DFT results

[PW91] rhombohedral MnCo3PbGa3 (R3, No. 146): calculated VBM–CBM gap = 0.00 eV